Calculated properties

We ran DFT-HSE06 on an N vacancy with added 2 H near the interface of Si3N4 on the polar faces of GaN (6.0 Å into the GaN from interface 2, the N face, (000-1), of GaN against Si3N4) (remark: one site in one model; not checked against measurements) and found that its binding energy (positive if bound) relative to 2 separate atoms of interstitial H 4.9 Å into the GaN (Fermi level at the CBM of GaN) is 2.99 eV.